DFT results

## hydrolysis of the Sc–N bond in the ScN cluster model ScCl2(H2O)-NHSc(OH)2(H2O) by H2O in aqueous solution, 3 further explicit waters, in pure water, hydrolysis
r2SCAN-D4/SMD//B3LYP-D4 results
remark: this method missed its lab check; includes the metal's uptake of water; the metal may hold too few waters; forms with a further bridge, which can be much lower, were left out
G_rel of the reactant complex (RC) at 25 °C, with the infinitely separated reactants set to zero: -98.2 kJ mol⁻¹
TS Gibbs energy relative to the separated reactants at 25 °C (Sc-N breaks, H transfers): -45.4 kJ mol⁻¹
ΔG(separated reactants → product complex) at 25 °C: -154.2 kJ mol⁻¹

## hydrolysis of the Ge–Si bond in the SiGe cluster model Ge(SiH3)(OH)2-SiH3 by H2O in aqueous solution, 4 further explicit waters, in pure water, associative path
ωB97M-V/C-PCM//B3LYP-D4 results
remark: this method missed its lab check
G_rel of the reactant complex (RC) at 25 °C, with the infinitely separated reactants set to zero: 16.6 kJ mol⁻¹
G(first intermediate, adduct) − G(separated reactants) at 25 °C: 94.0 kJ mol⁻¹
relative free energy of TS2 at 25 °C (Ge-Si cleavage, separated reactants taken as zero): 156.7 kJ mol⁻¹
Gibbs free energy of the second intermediate (bond cleaved, new group on the central atom) relative to the separated reactants at 25 °C: 158.8 kJ mol⁻¹
G_rel of the 3rd TS (H transfer, T = 25 °C, zero at separated reactants): 162.9 kJ mol⁻¹
ΔG(separated reactants → product complex) at 25 °C: -11.7 kJ mol⁻¹

## the aqueous cleavage of the Si-O bond of Si(OH)2F-OH by HO2⁻ (keeping its O-O bond), 3 further explicit waters, etchant at 1 mol/L, associative path
ωB97M-V/SMD//B3LYP-D4 results
remark: this method missed its lab check
G_rel of the reactant complex (RC) at 25 °C, with the infinitely separated reactants set to zero: -19.0 kJ mol⁻¹
free energy of the Si–O bond-forming transition state TS1 relative to the isolated reactants at 25 °C: 9.7 kJ mol⁻¹
ΔGIM relative to the sum of the isolated reactants (adduct intermediate, T = 25 °C): -21.6 kJ mol⁻¹
G_rel of transition state 2 (H transfer and Si–O bond rupture, 25 °C, zero at the isolated reactants): 36.4 kJ mol⁻¹
ΔG(separated reactants → product complex) at 25 °C: -4.3 kJ mol⁻¹

## Si–Si bond oxidation by H2O2 in water (SiF3-Si(SiH3)2GeH3 cluster model of SiGe), 3 further explicit waters, etchant at 1 mol/L, multistep oxidation
ωB97M-V/SMD//B3LYP-D4 results
remark: this method missed its lab check
G_rel of the reactant complex (RC) at 25 °C, with the infinitely separated reactants set to zero: 25.4 kJ mol⁻¹
Gibbs free energy of the first transition state (Si-O bond formation and H transfer) relative to the separated reactants at 25 °C: 34.7 kJ mol⁻¹
ΔGIM relative to the sum of the isolated reactants (adduct intermediate, T = 25 °C): 27.6 kJ mol⁻¹
Gibbs free energy change from the separate reactants to transition state 2 (Si–O bond formation, Si–Si and O–O bond rupture, H transfer) at 25 °C: 58.6 kJ mol⁻¹
ΔG(separated reactants → product complex) at 25 °C: -488.2 kJ mol⁻¹

## Si-O bond-breaking step in wet etching of low-k SiCOH (modeled by the Si(CH3)(OH)2-OSiH3 cluster) by HF in water, 1 further explicit water, etchant at 1 mol/L, associative path
r2SCAN-D4/SMD//B3LYP-D4 results
remark: this method missed its lab check
G_rel of the reactant complex (RC) at 25 °C, with the infinitely separated reactants set to zero: 14.2 kJ mol⁻¹
ΔG(separated reactants → TS1) for Si-F formation with 2 H transfers at 25 °C: 77.7 kJ mol⁻¹
ΔGIM relative to the sum of the isolated reactants (adduct intermediate, T = 25 °C): 53.8 kJ mol⁻¹
Gibbs energy change from the separated reactants to transition state 2 (Si–O bond scission accompanied by 2 hydrogen transfers) at 25 °C: 68.9 kJ mol⁻¹
ΔG(separated reactants → product complex) at 25 °C: 0.7 kJ mol⁻¹

## cleavage of the Ti–O bond by aqueous F⁻ in the Ti(OH)3-OTi(OH)3 cluster model of TiO2, no further explicit waters, etchant at 1 mol/L, a path on which the metal first binds the new group
ωB97M-V/C-PCM//B3LYP-D4 results
remark: this method missed its lab check; includes the metal's uptake of water; the metal may hold too few waters; with so few waters the separated reactants lie too high, so the etchant seems too reactive; forms with a further bridge, which can be much lower, were left out
G_rel of the reactant complex (RC) at 25 °C, with the infinitely separated reactants set to zero: -74.8 kJ mol⁻¹
free energy of the Ti–F bond-forming transition state TS1 relative to the isolated reactants at 25 °C: -57.2 kJ mol⁻¹
Gibbs free energy change from the separated reactants to the bond-intact intermediate bearing a new non-water ligand on the metal center at 25 °C: -95.2 kJ mol⁻¹
relative free energy of TS2 at 25 °C (Ti-O cleavage, separated reactants taken as zero): -47.5 kJ mol⁻¹
ΔG(separated reactants → product complex) at 25 °C: -57.7 kJ mol⁻¹

## aqueous cleavage of the Si-O bond of Si(OH)-O at a corner of the cube Si8O12, whose other corners bear H (a cluster model of SiO2) by water (helped by H3PO4), 3 further explicit waters, etchant at 1 mol/L, associative path
r2SCAN-D4/SMD//B3LYP-D4 results
remark: this method missed its lab check
G_rel of the reactant complex (RC) at 25 °C, with the infinitely separated reactants set to zero: 6.5 kJ mol⁻¹
ΔGIM relative to the sum of the isolated reactants (adduct intermediate, T = 25 °C): 79.6 kJ mol⁻¹
G_rel of transition state 2 (H transfer and Si–O bond rupture, 25 °C, zero at the isolated reactants): 84.7 kJ mol⁻¹
ΔG(separated reactants → product complex) at 25 °C: 17.2 kJ mol⁻¹

## the aqueous cleavage of the Sc-O bond of Sc(OH)F(H2O)-OSc(OH)2(H2O) (a cluster model of Sc2O3) by HF, 3 further explicit waters, etchant at 1 mol/L, a path on which the metal first binds the new group
ωB97M-V/SMD//B3LYP-D4 results
remark: this method missed its lab check; includes the metal's uptake of water; the metal may hold too few waters; forms with a further bridge, which can be much lower, were left out
G_rel of the reactant complex (RC) at 25 °C, with the infinitely separated reactants set to zero: -96.6 kJ mol⁻¹
free energy of the Sc–F bond-forming transition state TS1 relative to the isolated reactants at 25 °C: -78.3 kJ mol⁻¹
Gibbs free energy change from the separated reactants to the bond-intact intermediate bearing a new non-water ligand on the metal center at 25 °C: -140.0 kJ mol⁻¹
relative free energy of TS2 at 25 °C (Sc-O cleavage, separated reactants taken as zero): -89.6 kJ mol⁻¹
ΔG(separated reactants → product complex) at 25 °C: -105.8 kJ mol⁻¹

## the aqueous cleavage of the Si-Ge bond of Si(OH)3-GeH3 (a cluster model of SiGe) by OH⁻ with N(CH3)4⁺, 3 further explicit waters, etchant at 1 mol/L, its parts already together, associative path
LC-ωPBE-D3(BJ)/SMD//B3LYP-D4 results
remark: this method missed its lab check
G_rel of the reactant complex (RC) at 25 °C, with the infinitely separated reactants set to zero: -18.9 kJ mol⁻¹
free energy of the Si–O bond-forming transition state TS1 relative to the isolated reactants at 25 °C: 38.7 kJ mol⁻¹
G(first intermediate, adduct) − G(separated reactants) at 25 °C: 7.9 kJ mol⁻¹
relative free energy of TS2 at 25 °C (Si-Ge cleavage, separated reactants taken as zero): 17.6 kJ mol⁻¹
Gibbs free energy of the second intermediate (bond cleaved, new group on the central atom) relative to the separated reactants at 25 °C: -34.5 kJ mol⁻¹
G_rel of the 3rd TS (H transfer, T = 25 °C, zero at separated reactants): -23.9 kJ mol⁻¹

## aqueous cleavage of the Si-C bond of SiF3-CH2SiH3 (a cluster model of SiC or SiCO) by water (helped by NH3), 3 further explicit waters, etchant at 1 mol/L, associative path
LC-ωPBE-D3(BJ)/SMD//B3LYP-D4 results
remark: this method missed its lab check
G_rel of the reactant complex (RC) at 25 °C, with the infinitely separated reactants set to zero: 31.5 kJ mol⁻¹
Gibbs free energy of the first transition state (Si-O bond formation and H transfer) relative to the separated reactants at 25 °C: 33.4 kJ mol⁻¹
ΔGIM relative to the sum of the isolated reactants (adduct intermediate, T = 25 °C): -18.6 kJ mol⁻¹
Gibbs energy of the second transition state relative to the separated reactants, Si–O forms, Si–C breaks and H transfer, 25 °C: 116.6 kJ mol⁻¹
ΔG(separated reactants → product complex) at 25 °C: -114.5 kJ mol⁻¹

## NH3-promoted Si–N hydrolysis of the silicon nitride model cluster Si(NH2)F2-N(SiH3)2 in water, 3 further explicit waters, etchant at 1 mol/L, associative path
PBE0-D3(BJ)/SMD//B3LYP-D4 results
remark: this method missed its lab check
G_rel of the reactant complex (RC) at 25 °C, with the infinitely separated reactants set to zero: 27.9 kJ mol⁻¹
free energy of the Si–O bond-forming transition state TS1 relative to the isolated reactants at 25 °C: 34.3 kJ mol⁻¹
G(first intermediate, adduct) − G(separated reactants) at 25 °C: 29.0 kJ mol⁻¹
Gibbs free energy change from the separated reactants to the second intermediate, an adduct, at 25 °C: -17.1 kJ mol⁻¹
G_rel of the 3rd TS (H transfer, T = 25 °C, zero at separated reactants): -12.9 kJ mol⁻¹
free energy of adduct intermediate IM3 with respect to the isolated reactants at 25 °C: -17.8 kJ mol⁻¹

## the aqueous cleavage of the Sn-O bond of Sn(CH3)(OH)2-OSn(OH)2CH3 (a cluster model of a tin-oxo resist) by Cl⁻, 3 further explicit waters, etchant at 1 mol/L, a path on which the metal first binds the new group
LC-ωPBE-D3(BJ)/SMD//B3LYP-D4 results
remark: this method missed its lab check; includes the metal's uptake of water; the metal may hold too few waters; forms with a further bridge, which can be much lower, were left out
G_rel of the reactant complex (RC) at 25 °C, with the infinitely separated reactants set to zero: -6.2 kJ mol⁻¹
free energy of the Sn–Cl bond-forming transition state TS1 relative to the isolated reactants at 25 °C: 2.3 kJ mol⁻¹
relative free energy of TS2 at 25 °C (Sn-O cleavage, separated reactants taken as zero): 2.5 kJ mol⁻¹
ΔG(separated reactants → product complex) at 25 °C: -10.9 kJ mol⁻¹

## rupture of the Si-N bond of Si(NHSiH3)3-NH2 (cluster model of silicon nitride) in aqueous solution by the anion HO2⁻ with its O-O bond kept, 3 further explicit waters, etchant at 1 mol/L, associative path
ωB97M-V/C-PCM//B3LYP-D4 results
remark: this method missed its lab check
G_rel of the reactant complex (RC) at 25 °C, with the infinitely separated reactants set to zero: 22.4 kJ mol⁻¹
free energy of the Si–O bond-forming transition state TS1 relative to the isolated reactants at 25 °C: 41.6 kJ mol⁻¹
G(first intermediate, adduct) − G(separated reactants) at 25 °C: 22.2 kJ mol⁻¹
ΔG of TS2 vs. separated reactants (H transfer, 25 °C): 45.6 kJ mol⁻¹
ΔG(separated reactants → product complex) at 25 °C: -26.2 kJ mol⁻¹

## the aqueous oxidation of the Si-Si bond of SiH(OSiH3)(SiH3)-SiH3 (a cluster model of silicon's native oxide) by H2SO5, 3 further explicit waters, etchant at 1 mol/L, its parts already together, multistep oxidation
ωB97M-V/C-PCM//B3LYP-D4 results
remark: this method missed its lab check
G_rel of the reactant complex (RC) at 25 °C, with the infinitely separated reactants set to zero: 32.7 kJ mol⁻¹
Gibbs free energy of the first transition state (Si-O bond formation and H transfer) relative to the separated reactants at 25 °C: 98.8 kJ mol⁻¹
ΔGIM relative to the sum of the isolated reactants (adduct intermediate, T = 25 °C): 86.4 kJ mol⁻¹
Gibbs free energy change from the separate reactants to transition state 2 (Si–O bond formation, Si–Si and O–O bond rupture, H transfer) at 25 °C: 108.8 kJ mol⁻¹
ΔG(separated reactants → product complex) at 25 °C: -505.0 kJ mol⁻¹

## ring-opening reaction between aqueous H2F3⁻ and the strained-SiO2 model compound Si(OH)2O(SiH2O) via Si–O scission at Si(OH)2-O, 3 further explicit waters, etchant at 1 mol/L, associative path
LC-ωPBE-D3(BJ)/SMD//B3LYP-D4 results
remark: this method missed its lab check
G_rel of the reactant complex (RC) at 25 °C, with the infinitely separated reactants set to zero: 9.2 kJ mol⁻¹
free energy of the Si–F bond-forming transition state TS1 relative to the isolated reactants at 25 °C: 30.3 kJ mol⁻¹
ΔGIM relative to the sum of the isolated reactants (adduct intermediate, T = 25 °C): -20.7 kJ mol⁻¹
ΔG(separated reactants → product complex) at 25 °C: -103.2 kJ mol⁻¹

## the aqueous cleavage of the Zn-Te bond of Zn(OH)(H2O)2-TeH (a cluster model of ZnTe) by OH⁻, 3 further explicit waters, etchant at 1 mol/L, hydrolysis
ωB97M-V/SMD//B3LYP-D4 results
remark: this method missed its lab check; includes the metal's uptake of water; the metal may hold too few waters
G_rel of the reactant complex (RC) at 25 °C, with the infinitely separated reactants set to zero: -25.7 kJ mol⁻¹
ΔGTS vs. isolated reactants (Zn–O formation + Zn–Te scission, T = 25 °C): 11.4 kJ mol⁻¹
ΔG(separated reactants → product complex) at 25 °C: 4.9 kJ mol⁻¹

## Ge-H bond oxidation by H2O2 with HF in aqueous solution, Ge(SiH3)3-H cluster model of SiGe, 3 further explicit waters, etchant at 1 mol/L, its parts already together, one-step oxidation
r2SCAN-D4/SMD//B3LYP-D4 results
remark: this method missed its lab check
G_rel of the reactant complex (RC) at 25 °C, with the infinitely separated reactants set to zero: 28.5 kJ mol⁻¹
free-energy barrier relative to infinitely separated reactants, Ge-O forms, H-O forms, Ge-H breaks, O-O breaks, H transfer, 25 °C: 78.7 kJ mol⁻¹
ΔG(separated reactants → product complex) at 25 °C: -333.6 kJ mol⁻¹

## aqueous cleavage of the Si-B bond of SiF3-BH3⁻ (a cluster model of boron-doped silicon) by HF, 3 further explicit waters, etchant at 1 mol/L, associative path
PBE0-D3(BJ)/SMD//B3LYP-D4 results
remark: this method missed its lab check
G_rel of the reactant complex (RC) at 25 °C, with the infinitely separated reactants set to zero: 29.4 kJ mol⁻¹
G(first intermediate, adduct) − G(separated reactants) at 25 °C: 80.1 kJ mol⁻¹
ΔG of TS2 vs. separated reactants (H transfer, 25 °C): 120.1 kJ mol⁻¹
Gibbs free energy change from the separated reactants to the second intermediate, an adduct, at 25 °C: 0.8 kJ mol⁻¹
Gibbs energy ΔG of the Si–B bond-breaking transition state TS3 at 25 °C referenced to infinitely separated reactants: 31.6 kJ mol⁻¹
ΔG(separated reactants → product complex) at 25 °C: -38.1 kJ mol⁻¹

## aqueous cleavage of the Si-H bond of Si-H at a corner of a ten-atom cage cut from silicon and capped with H, as on a (111) face (a cluster model of silicon) by HF with H3O⁺, 3 further explicit waters, etchant at 1 mol/L, its parts already together, direct path with no adduct
PBE0-D3(BJ)/SMD//B3LYP-D4 results
remark: this method missed its lab check
G_rel of the reactant complex (RC) at 25 °C, with the infinitely separated reactants set to zero: 27.9 kJ mol⁻¹
ΔG‡ vs. separated reactants (Si–F formation, Si–H cleavage, H transfer, 25 °C): 136.9 kJ mol⁻¹
ΔG(separated reactants → product complex) at 25 °C: -21.7 kJ mol⁻¹

## aqueous Si-N scission with H2F3⁻ as the etching species (Si(CH2SiH3)(OH)2-NHSiH3 cluster for SiCN), 3 further explicit waters, etchant at 1 mol/L, associative path
PBE0-D3(BJ)/SMD//B3LYP-D4 results
remark: this method missed its lab check
G_rel of the reactant complex (RC) at 25 °C, with the infinitely separated reactants set to zero: 26.3 kJ mol⁻¹
free energy of the Si–F bond-forming transition state TS1 relative to the isolated reactants at 25 °C: 59.2 kJ mol⁻¹
ΔGIM relative to the sum of the isolated reactants (adduct intermediate, T = 25 °C): 6.1 kJ mol⁻¹
ΔG(separated reactants → product complex) at 25 °C: -35.9 kJ mol⁻¹

## the aqueous cleavage of the Ge-Ge bond of GeH2(GeH3)-GeH3 (a cluster model of germanium) by HF2⁻, 4 further explicit waters, etchant at 1 mol/L, direct path with no adduct
r2SCAN-D4/SMD//B3LYP-D4 results
remark: this method missed its lab check
G_rel of the reactant complex (RC) at 25 °C, with the infinitely separated reactants set to zero: 26.6 kJ mol⁻¹
G(intermediate) − G(separated reactants) at 25 °C (bond broken, new group on the center): 138.7 kJ mol⁻¹

## B-O bond-breaking reaction in wet etching of borosilicate glass (modeled as a B(OH)2-OSi(OH)3 cluster) by aqueous OH⁻, 4 further explicit waters, etchant at 1 mol/L, associative path
ωB97M-V/C-PCM//B3LYP-D4 results
remark: this method missed its lab check
G_rel of the reactant complex (RC) at 25 °C, with the infinitely separated reactants set to zero: -30.0 kJ mol⁻¹
Gibbs free energy of the first transition state (B-O bond formation and H transfer) relative to the separated reactants at 25 °C: 4.5 kJ mol⁻¹
ΔGIM relative to the sum of the isolated reactants (adduct intermediate, T = 25 °C): -38.7 kJ mol⁻¹
relative free energy of TS2 at 25 °C (B-O cleavage, separated reactants taken as zero): 5.5 kJ mol⁻¹
ΔG(separated reactants → product complex) at 25 °C: -26.2 kJ mol⁻¹

## splitting of the silicon model compound Si(SiH3)(OH)2-SiH3 at the Si-Si bond by HF in water, 6 further explicit waters, etchant at 1 mol/L, associative path
PBE0-D3(BJ)/SMD//B3LYP-D4 results
remark: this method missed its lab check
G_rel of the reactant complex (RC) at 25 °C, with the infinitely separated reactants set to zero: 11.2 kJ mol⁻¹
free energy of the Si–F bond-forming transition state TS1 relative to the isolated reactants at 25 °C: 58.0 kJ mol⁻¹
G(first intermediate, adduct) − G(separated reactants) at 25 °C: 45.5 kJ mol⁻¹
Gibbs free energy of the second intermediate (bond cleaved, new group on the central atom) relative to the separated reactants at 25 °C: 47.6 kJ mol⁻¹
ΔG(separated reactants → product complex) at 25 °C: -91.0 kJ mol⁻¹

## hydrolysis of the Si-N bond of SiF2-NH in ring SiF2NH(SiH2NH), a cluster model of silicon nitride, in water, 3 further explicit waters, in pure water, associative path
r2SCAN-D4/SMD//B3LYP-D4 results
remark: this method missed its lab check
G_rel of the reactant complex (RC) at 25 °C, with the infinitely separated reactants set to zero: 21.0 kJ mol⁻¹
free energy of the Si–O bond-forming transition state TS1 relative to the isolated reactants at 25 °C: 23.7 kJ mol⁻¹
G(first intermediate, adduct) − G(separated reactants) at 25 °C: 11.7 kJ mol⁻¹
ΔG(separated reactants → TS2) at 25 °C with 3 H transfers in TS2: 9.2 kJ mol⁻¹
Gibbs free energy change from the separated reactants to the second intermediate, an adduct, at 25 °C: -77.0 kJ mol⁻¹
Gibbs energy ΔG of the Si–N bond-breaking transition state TS3 at 25 °C referenced to infinitely separated reactants: -76.0 kJ mol⁻¹

## aqueous cleavage of the Si-O bond of Si(OH)3-OAs(OH)2 (a cluster model of arsenic-doped oxide) by H3PO4 with H3O⁺, 3 further explicit waters, etchant at 1 mol/L, its parts already together, associative path
ωB97M-V/C-PCM//B3LYP-D4 results
remark: this method missed its lab check; a structure keeps a stray imaginary mode
G_rel of the reactant complex (RC) at 25 °C, with the infinitely separated reactants set to zero: 18.2 kJ mol⁻¹

## HfF3-NHHf(OH)3 + HF2⁻ reaction in water (Hf–N cleavage, cluster model of an oxidized Hf nitride surface), 3 further explicit waters, etchant at 1 mol/L, a path on which the metal first binds the new group
ωB97M-V/SMD//B3LYP-D4 results
remark: this method missed its lab check; includes the metal's uptake of water; the metal may hold too few waters; forms with a further bridge, which can be much lower, were left out
G_rel of the reactant complex (RC) at 25 °C, with the infinitely separated reactants set to zero: -171.8 kJ mol⁻¹
free energy of the Hf–F bond-forming transition state TS1 relative to the isolated reactants at 25 °C: -143.7 kJ mol⁻¹
relative free energy ΔG of IM1 at 25 °C (bond still intact, new ligand other than water at the metal centre, separated reactants taken as zero): -237.3 kJ mol⁻¹
Gibbs free energy of TS2 (Hf–F bond formation with H transfer) relative to the separated reactants at 25 °C: -214.4 kJ mol⁻¹
Gibbs free energy of the second intermediate (bond intact, new non-water ligand on the metal) relative to the separated reactants at 25 °C: -278.4 kJ mol⁻¹
Gibbs energy ΔG of the Hf–N bond-breaking transition state TS3 at 25 °C referenced to infinitely separated reactants: -212.1 kJ mol⁻¹

## attack of aqueous HF on Ge(GeH3)(SiH3)2–H (molecular model of SiGe) with Ge–H bond rupture, 3 further explicit waters, etchant at 1 mol/L, direct path with no adduct
ωB97M-V/SMD//B3LYP-D4 results
remark: this method missed its lab check
G_rel of the reactant complex (RC) at 25 °C, with the infinitely separated reactants set to zero: 30.9 kJ mol⁻¹
ΔG‡ vs. separated reactants (Ge–F formation, Ge–H cleavage, H transfer, 25 °C): 149.5 kJ mol⁻¹
ΔG(separated reactants → product complex) at 25 °C: 19.4 kJ mol⁻¹

## the aqueous cleavage of the Zn-O bond of Zn(OH)(H2O)2-OSn(OH)3 (a cluster model of an oxide of In, Ga, Zn or Sn, such as IGZO or ITO) by HF, 3 further explicit waters, etchant at 1 mol/L, a path on which the metal first binds the new group
ωB97M-V/C-PCM//B3LYP-D4 results
remark: this method missed its lab check; includes the metal's uptake of water; the metal may hold too few waters; forms with a further bridge, which can be much lower, were left out
G_rel of the reactant complex (RC) at 25 °C, with the infinitely separated reactants set to zero: -122.4 kJ mol⁻¹
free energy of the Zn–F bond-forming transition state TS1 relative to the isolated reactants at 25 °C: -112.1 kJ mol⁻¹
relative free energy of TS2 at 25 °C (Zn-O cleavage, separated reactants taken as zero): -92.2 kJ mol⁻¹
ΔG(separated reactants → product complex) at 25 °C: -111.5 kJ mol⁻¹

## aqueous cleavage of the Si-Si bond of SiH2-Si on an edge of a ten-atom silicon cage capped with H, as on a (100) face (a cluster model of silicon), by water (helped by H3PO4), 3 further explicit waters, etchant at 1 mol/L, direct path with no adduct
ωB97M-V/C-PCM//B3LYP-D4 results
remark: this method missed its lab check
G_rel of the reactant complex (RC) at 25 °C, with the infinitely separated reactants set to zero: 45.1 kJ mol⁻¹
Gibbs energy of the first transition state relative to the separated reactants, Si-O forms, Si-Si breaks and 2 H transfers, 25 °C: 146.3 kJ mol⁻¹
G(intermediate) − G(separated reactants) at 25 °C (bond broken, new group on the center): 123.9 kJ mol⁻¹
ΔG(separated reactants → TS2) at 25 °C with 2 H transfers in TS2: 134.8 kJ mol⁻¹
ΔG(separated reactants → product complex) at 25 °C: -10.3 kJ mol⁻¹

## aqueous cleavage of the Si-O bond of SiF-O at a corner of the prism Si6O9, on the edge between its two triangles, whose other corners bear H (a cluster model of SiO2) by water (helped by H3PO4), 3 further explicit waters, etchant at 1 mol/L, associative path
ωB97M-V/SMD//B3LYP-D4 results
remark: this method missed its lab check
G_rel of the reactant complex (RC) at 25 °C, with the infinitely separated reactants set to zero: 31.0 kJ mol⁻¹
free energy of the Si–O bond-forming transition state TS1 relative to the isolated reactants at 25 °C: 54.2 kJ mol⁻¹
G(first intermediate, adduct) − G(separated reactants) at 25 °C: 48.9 kJ mol⁻¹
ΔG of TS2 vs. separated reactants (H transfer, 25 °C): 56.4 kJ mol⁻¹
Gibbs free energy change from the separated reactants to the second intermediate, an adduct, at 25 °C: 49.3 kJ mol⁻¹
G(TS3) − G(separated reactants) at 25 °C for Si–O bond breaking with 2 H transfers: 71.6 kJ mol⁻¹

## HF/H3PO4 etching of the Si–O bond of Si(OH)2–O in the cyclic cluster Si(OH)2O(SiH2O)2 modelling strained SiO2, in aqueous solution, 3 further explicit waters, etchant at 1 mol/L, its parts already together, associative path
r2SCAN-D4/SMD//B3LYP-D4 results
remark: this method missed its lab check
G_rel of the reactant complex (RC) at 25 °C, with the infinitely separated reactants set to zero: 19.8 kJ mol⁻¹
free energy of the Si–F bond-forming transition state TS1 relative to the isolated reactants at 25 °C: 45.9 kJ mol⁻¹
ΔGIM relative to the sum of the isolated reactants (adduct intermediate, T = 25 °C): 24.3 kJ mol⁻¹
G_rel of transition state 2 (H transfer and Si–O bond rupture, 25 °C, zero at the isolated reactants): 30.1 kJ mol⁻¹
ΔG(separated reactants → product complex) at 25 °C: -16.3 kJ mol⁻¹

## the aqueous cleavage of the Sc-O bond of Sc(OH)2(H2O)-OSc(OH)2(H2O) (a cluster model of Sc2O3) by HF with H3O⁺, 3 further explicit waters, etchant at 1 mol/L, its parts already together, a path on which the metal first binds the new group
ωB97M-V/SMD//B3LYP-D4 results
remark: this method missed its lab check; includes the metal's uptake of water; the metal may hold too few waters; forms with a further bridge, which can be much lower, were left out
G_rel of the reactant complex (RC) at 25 °C, with the infinitely separated reactants set to zero: -173.9 kJ mol⁻¹
free energy of the Sc–F bond-forming transition state TS1 relative to the isolated reactants at 25 °C: -147.5 kJ mol⁻¹
Gibbs free energy change from the separated reactants to the bond-intact intermediate bearing a new non-water ligand on the metal center at 25 °C: -204.8 kJ mol⁻¹
relative free energy of TS2 at 25 °C (Sc-O cleavage, separated reactants taken as zero): -157.5 kJ mol⁻¹
ΔG(separated reactants → product complex) at 25 °C: -191.6 kJ mol⁻¹